## amorphous SiO2 film surface with an areal OH density of 4.1/nm², tricarbonyl(1,3-cyclohexadiene)ruthenium adsorbed on a full inhibitor layer of butylphosphonic acid (bound by BuPO3H2 + OH* → PC4H10O3* + H2O; 3.4 per nm²), less one molecule per cell,, cell footprint 1.45 nm²
HSE06-D3(BJ)//r²SCAN+rVV10 results
remark: not checked against measurements; one patch of a glass that a learned potential made; the slab has a lower form
molecular adsorption energy (negative if bound): -0.86 eV

## amorphous HfO2 film surface with an areal OH density of 6.7/nm², HfCl4 adsorbed, cell footprint 1.19 nm²
rev-vdW-DF2//r²SCAN+rVV10 results
remark: not checked against measurements; one patch of a glass that a learned potential made
molecular adsorption energy (negative if bound): -2.36 eV

## bare Mo(110), bis(cyclopentadienyl)dihydridomolybdenum adsorbed, 1.12 nm² cell
r²SCAN+rVV10 results
remark: the adsorbed molecule has a nearly broken bond
molecular adsorption energy (negative if bound): -3.60 eV

## bare W(110) slab, tetrakis(dimethylamido)hafnium adsorbed on a full inhibitor layer of benzenethiol (bound by PhSH → C6H5* + S* + ½ H2; 2.0 per nm²), less one molecule per cell,, cell footprint 1.48 nm²
optB88-vdW//r²SCAN+rVV10 results
remark: not checked against measurements
molecular adsorption energy (negative if bound): -1.42 eV